First-principles data

[DFT-PBEsol] θ_O = 0.5 ML on Mo(110), threefold hollow sites, (2×1), band of the in-plane vibration of H bonded to three Mo (the lower in wavenumber of 2 such; one mode per cell) at the reacting site after the step N2H4 → NHNH2* + H* (N2H4 dissociates at a bond to H), 1.1 nm² cell (remark: such values missed their lab check in r2SCAN+rVV10; the product may have lower forms): ω_harm = 577 cm⁻¹
[r2SCAN+rVV10] OH-terminated α-cristobalite SiO2(101) with 4.9 single Si-OH groups per nm², band of the skeletal bend at N bonded to two C and Mo (mixed with the skeletal bend at Mo bonded to three N and O; torsion of CH3 bonded to N; one mode per cell) at the reacting site after the step O-H* + Mo(NMe2)4 → O-Mo(NMe2)3* + HNMe2, 1.6 nm² cell (remark: such values missed their lab check in r2SCAN+rVV10; the product may have lower forms; less sure, as it couples to atoms that were held): ω_harm = 304 cm⁻¹, harmonic frequency ω of the deuterated analog (D for H) = 263 cm⁻¹
[rev-vdW-DF2] uncovered (111) face of rhodium, band of the antisymmetric C-H stretch of CH3 bonded to C (one mode per cell) at the reacting site before the step Et* + H* → C2H6 (earlier: C2H6 dissociates at a bond to H), 1.0 nm² cell (remark: such values missed their lab check in r2SCAN+rVV10): ω_harm = 3012 cm⁻¹
[DFT-PBEsol] surface-hydroxylated α-Al2O3(0001) with bridge-bonded OH at an areal density of 15.3 nm⁻², band of the Si-O stretch of O bonded to two Al and Si (one mode per cell) at the reacting site after the step O-H* + SiMe2(NMe2)2 → O-SiMe2(NMe2)* + HNMe2, 1.4 nm² cell (remark: such values missed their lab check in r2SCAN+rVV10; the product may have lower forms): ω_harm = 896 cm⁻¹
[r2SCAN+rVV10] uncovered (111) face of iridium, band of the rock of CH3 bonded to C (mixed with the twist of CH2 bonded to C and Ir; twist of CH2 bonded to C and Zn; the highest in wavenumber of 3 such; 2 modes per cell) at the reacting site before the step ZnEt* → Zn* + Et* (earlier: ZnEt2 dissociates at its bond to Et), 1.0 nm² cell (remark: such values missed their lab check in r2SCAN+rVV10; noisy force constants): intensity-weighted band centre (harmonic) = 1233 cm⁻¹, harmonic frequency ω of the deuterated analog (D for H) = 968 cm⁻¹
[RPBE at r2SCAN's lattice] Cu2O in Pn-3m, No. 224, H at an interstitial site, charge 0, D2d symmetry, local vibrational mode: the highest of 2 found about its light atoms: harmonic vibrational wavenumber = 1045 cm⁻¹
[PBEsol at r2SCAN's lattice] zinc-blende GaAs in F-43m, interstitial C, charge 0, Cs but nearly C2v symmetry, local vibrational mode: the highest of 2, mainly a stretch of As-C (remark: the ground state's spin is unsure): harmonic frequency calculated in the 64-atom host supercell with one k-point = 788 cm⁻¹
[rev-vdW-DF2] uncovered (0001) face of ruthenium, band of the antisymmetric Ru-B stretch of B bonded to three Ru (mixed with the antisymmetric stretch of H bonded to B and Ru; the higher in wavenumber of 2 such; one mode per cell) at the reacting site after the step BH3 → BH2* + H*, 1.0 nm² cell (remark: such values missed their lab check in r2SCAN+rVV10; the product may have lower forms): ω_harm = 426 cm⁻¹
[r2SCAN+rVV10] otherwise H-terminated Si(001)-2×1, gain peak (mostly the symmetric Si-H stretch of SiH3 bonded to Si) in the infrared difference spectrum (after less before, reacting groups only, field normal to the surface, 20 cm-1 line width) of the step SiH3Cl(g) → SiH3* + Cl* (at the two atoms of one dimer (bare Si and bare Si)), 2.4 nm² cell (remark: the product may have lower forms): ω_harm = 2202 cm⁻¹
[rev-vdW-DF2] hydroxylated m-HfO2(-111) surface (OH coverage: 2.3 nm⁻² terminal, 2.3 nm⁻² bridging), band of the bend of OH bonded to Hf (one mode per cell) at the reacting site before the step O-H* + GaEt3 → O-GaEt2* + C2H6, 1.3 nm² cell (remark: such values missed their lab check in r2SCAN+rVV10): ω_harm = 679 cm⁻¹
[DFT-r2SCAN] zinc-blende InP in F-43m, C on P's site next to P on In's site, charge +1, C3v symmetry, local vibrational mode: the 7th highest of 8 found about its light atoms, in a phonon gap (remark: its lab check passed, but had no case like this; further local modes may be missing): harmonic vibrational wavenumber = 210 cm⁻¹, ω_harm (¹²C → ¹³C at the defect's C) = 210 cm⁻¹
[DFT-PBEsol] β-Si3N4(0001) covered with NH2 (6.0 nm⁻²) and NH (6.0 nm⁻²), band of the antisymmetric deformation of CH3 bonded to N (mixed with the antisymmetric deformation of CH3 bonded to C; scissor of CH2 bonded to C and N; 5 modes per cell) at the reacting site before the step N-Hf(NH2)(NEtMe)2* + NH3 → N-Hf(NH2)2(NEtMe)* + HNEtMe (earlier: Hf(NEtMe)4 binds at N-H and loses NEtMe as HNEtMe, then NH3 replaces the grafted group's NEtMe with NH2, releasing HNEtMe), 1.5 nm² cell (remark: such values missed their lab check in r2SCAN+rVV10): intensity-weighted band centre (harmonic) = 1416 cm⁻¹
[rev-vdW-DF2] hydroxylated m-ZrO2(001) with 7.5 bridging OH/nm², band of the bend of OH bonded to Mo and two Zr (mixed with the bend of OH bonded to two Zr; the higher in wavenumber of 2 such; one mode per cell) at the reacting site after the step O-H* + MoO2Cl2 → O-MoO2Cl* + HCl, 1.1 nm² cell (remark: such values missed their lab check in r2SCAN+rVV10; the product may have lower forms): ω_harm = 758 cm⁻¹
[DFT-PBEsol] amorphous InGaZnO4 with 6.9 OH per nm², band of the bend of OH bonded to Ga (one mode per cell) at the reacting site before the step O-SiH2(NHtBu)* + H2O → O-SiH2(OH)* + tBuNH2 (earlier: SiH2(NHtBu)2 binds at O-H and loses NHtBu as tBuNH2), 1.2 nm² cell (remark: such values missed their lab check in r2SCAN+rVV10; one small patch, and a learned potential made the glass): ω_harm = 843 cm⁻¹
[rev-vdW-DF2] uncovered (110) face of tantalum, band of the bend of CH bonded to two C and Ru (the 5th highest in wavenumber of 6 such; 2 modes per cell) at the reacting site after the step RuCp2 → Ru(C5H5)* + C5H5*, 1.2 nm² cell (remark: such values missed their lab check in r2SCAN+rVV10; the product may have lower forms): intensity-weighted band centre (harmonic) = 850 cm⁻¹
[PBEsol at r2SCAN's lattice] cubic O3Y2 in Ia-3, No. 206, Si–H defect pair (Si_Y–H_i), charge 0, C3 symmetry, local vibrational mode: the 3rd highest of 4, 2-fold degenerate (remark: its lab check passed, but had no case like this; the structure may be metastable in r2SCAN): harmonic vibrational wavenumber = 764 cm⁻¹
[PBEsol at r2SCAN's lattice] ordered Hf0.5Zr0.5O2 in Pc, No. 7, N–W defect pair (N_O–W_Hf), polar orthorhombic phase, Hf and Zr in alternate (001) planes, charge +3, at a 3-fold site of O, C1 symmetry, local vibrational mode: the 2nd highest of 2 (remark: its lab check passed, but had no case like this; the structure may be metastable in r2SCAN; may lie within the host's longitudinal optical band): harmonic vibrational wavenumber = 834 cm⁻¹
[DFT-PBEsol] (2×1)-reconstructed Ge(100) surface with each dimer capped by one SH and one H and all SH on the same side of the row, band of the skeletal bend at Hf bonded to three N and S (mixed with the skeletal bend at N bonded to two C and Hf; torsion of CH3 bonded to N; one mode per cell) at the reacting site after the step S-H* + Hf(NMe2)4 → S-Hf(NMe2)3* + HNMe2, 1.3 nm² cell (remark: the product may have lower forms): ω_harm = 314 cm⁻¹
[rev-vdW-DF2] hydroxyl-covered (0001) facet of hexagonal-phase La2O3 (10.0 OH/nm²), band of the bend of OH bonded to three La (the 4th highest in wavenumber of 4 such; one mode per cell) at the reacting site after the step O-H* + O-HfCl3* → (O)2HfCl2* + HCl (earlier: HfCl4 binds at O-H and loses Cl as HCl), 1.2 nm² cell (remark: such values missed their lab check in r2SCAN+rVV10; one of several forms of this termination; the product may have lower forms; less sure, as it couples to atoms that were held): ω_harm = 444 cm⁻¹
[rev-vdW-DF2] hydroxylated β-Ga2O3(010) bearing 5.8 terminal OH and 5.8 μ-OH per nm², band of the antisymmetric Ga-O stretch of OH bonded to two Ga (mixed with the Ga-O stretch of OH bonded to Ga; 8 modes per cell), 1.4 nm² cell (remark: such values missed their lab check in r2SCAN+rVV10; less sure, as it couples to atoms that were held): intensity-weighted band centre (harmonic) = 568 cm⁻¹
[DFT-r2SCAN] wurtzite AlN, B–Y defect pair (B_Al–Y_Al), charge 0, Cs symmetry, local vibrational mode: the 3rd highest of 3, mostly of atoms other than the defect's B, in a phonon gap (remark: its lab check passed, but had no case like this): harmonic vibrational wavenumber = 607 cm⁻¹
[DFT-r2SCAN] 4H-CSi, Si–N defect pair (Si_C–N_i), 4H polytype, charge +1, C1 symmetry, local vibrational mode: the 3rd highest of 5, in a phonon gap (remark: its lab check passed, but had no case like this): harmonic vibrational wavenumber = 696 cm⁻¹, wavenumber ν̃ in the harmonic approximation (Si-30 replacing Si-28 on the defect's Si site) = 691 cm⁻¹, harmonic frequency with ¹³C replacing one ¹²C atom 2.10 Å from the defect's Si = 682 cm⁻¹
[PBEsol at r2SCAN's lattice] BN in F-43m, No. 216, C–vacancy defect pair (C_N–V_N), charge +1, Cs symmetry, local vibrational mode: the only one, mainly a stretch of B-C (remark: may lie within the host's longitudinal optical band): harmonic vibrational wavenumber = 1331 cm⁻¹